Calculated properties

According to r2SCAN on HSE06 geometries, a substitutional Hg impurity at the In site (HgIn) in bixbyite In₂O₃ in Ia3̄, No. 206 (charge 0, spin 1/2, on the In site with 6 O at a mean 2.19 Å, about C2 symmetry, nucleus: In with 6 O at 2.14 to 2.23 Å, 4.35 Å from the atom with the most spin, mean of 2 alike) (remark: the isotropic part lacks core polarization) has a Fermi contact hyperfine parameter a of ¹¹⁵In of -30.8 MHz and an anisotropic ¹¹⁵In hyperfine interaction constant b (A∥ = a + 2b) of -0.52 MHz.